Computed values

| Crystal | Symmetry | System | experiment | Method | Remark | Result |
|---|---|---|---|---|---|---|
| LaYAgCu | P4mm | - | - | HISS | - | density of states within about 0.2 eV of the Fermi energy 0.568 states/eV per atom |
| La7YHf6 | Amm2 | - | - | r²SCAN | - | formation enthalpy 0.2 eV per atom |
| infinite-layer CaCuO2 | - | - | - | TASK | - | density of states within about 0.4 eV of the Fermi energy 0.168 states/eV per atom |
| In4Ga2As3Sb3 | P1 | Zn_{Ga} center (next to 1 As and 3 Sb), 1 in every 6 substituted | - | HSE06 | - | calculated electronic gap between occupied and empty levels 0.000 eV |
| Sc3PdO | I4/mcm | - | - | SevenNet-l3i5 (machine-learned potential) | - | polycrystalline shear modulus in the Voigt-Reuss-Hill approximation 30.81 GPa; E_VRH 82.99 GPa; C11 145.2 GPa; C12 58.49 GPa; C13 71.86 GPa; C33 119.8 GPa |
| (100)-oriented MgPdGa surface | I4mm | film thickness 8.1 Å | - | rev-vdW-DF2 | - | density of states within about 0.2 eV of the Fermi energy 0.352 states/eV per atom |
| Pb4Sn2S2TeSe3 | Cm | - | - | HSE06 | - | energy of mixing ΔE_mix (reference states: Pb2SnSTe2 and Pb2SnSSe2, both in space group P3m1) 7.784 meV atom⁻¹ |
| ordered Mg0.2Cd0.8O | I4/m | - | - | GGA-PBEsol | - | formation enthalpy -1.4 eV per atom |
| ZrCu5 | P6/mmm | Mo substituting for Zr, 1 in 6 | - | optB88-vdW | doubtful: it includes the strain energy of another functional's geometry | substitution energy E_sub 2.7 eV |
| (001)-oriented GaO surface | P41212 | film thickness 9.0 Å | - | r²SCAN | - | mean nearest-neighbour distance 1.827 Å; distance between the top and bottom atomic planes of the slab 8.465 Å; shortest interatomic distance d_min 1.773 Å |
| Zr3N4 | R-3m | P_{N} center (3-fold site), 1 in every 28 substituted | undoped Zr3N4 (cubic (c-Zr3N4), I-43d): band gap = 1.6 eV | TASK | - | calculated largest gap near E_F 1.740 eV; calculated electronic gap between occupied and empty levels 1.740 eV |
| Pd3Tl2Se2 | R-3m | P_{Se} center, 1 in every 8 substituted | - | HSE06 | - | density of states within about 0.4 eV of the Fermi energy 0.361 states/eV per atom |